Calculated properties

Calculations on the gas-phase protolysis ReF6 + H2O2 → Re(OOH)F5 + HF with ωB97X-D3(BJ) yield a Re-O distance (new bond in the first product) of 1.86 Å, a Re-O Mayer bond order (new bond in the first product) of 1.30, a Hirshfeld charge on the Re in the first product of 0.86 e, a H-F distance (new bond in the second product) of 0.93 Å and a H-F Mayer bond order (new bond in the second product) of 0.97.